Computed values

With r²SCAN, we obtain for interstitial Hf in Al3Hf (I4/mmm) (D022 structure) (remark: not checked against measurements; its lowest form is Hf on Al's site plus Al interstitial) an E_f,eff (300 °C, stoichiometric composition) of 1.83 eV and a pair binding energy (energy cost of separating the pair) for Hf on Al's site and Al interstitial of 0.09 eV.